First-principles data

HfWN2 [P-6m2], (11-20) surface, 7.4 Å film
functional: GGA-PBE
DOS near E_F (about ±0.2 eV): 0.569 states/eV per atom

monoclinic CoNiSi4 [C2/m, No. 12]
functional: GGA-PBE
remark: doubtful: it includes the strain energy of another functional's geometry
heat of formation: -0.38 eV/atom